First-principles data

Crystal & Space group & System & Functional & Result \\
\hline
Cu2SiSe3 & Imm2 & at 0.5 GPa & DFT-PBEsol & lowest optical-branch frequency at the BZ center (negative for an imaginary mode) 50.87 1/cm \\
AlGa$_{3}$N$_{3}$Sb & Cm & - & DFT-HSE06 & computed electronic band gap 0.0 eV \\
TiV$_{2}$SiC$_{4}$ & Pmm2 & - & DFT-r2SCAN & computed electronic band gap 0.0 eV \\
LaSbS$_{2}$F$_{2}$ & Pmn2$_{1}$ & +0.75% biaxial strain parallel to (001) & DFT-r2SCAN & average volume per atom 20 Å³ per atom \\
ordered Hf$_{0.5}$Zr$_{0.5}$RhAs & R3m & - & PET-MAD-S 1.6+D3(BJ) (machine-learned potential) & lowest optical-branch frequency at the BZ center (negative for an imaginary mode) 80.08 1/cm \\
ordered Ba$_{0.5}$Ca$_{0.5}$SeO$_{3}$ & R-3 & - & r2SCAN+D3(BJ) & electron effective mass m* 1.91 m_e \\
CoAuBi$_{3}$ & P2$_{1}$/m & - & rSCAN & computed electronic band gap 0.0 eV \\
Nb2Fe & I4/mcm & - & r2SCAN+rVV10 & computed electronic band gap 0.0 eV \\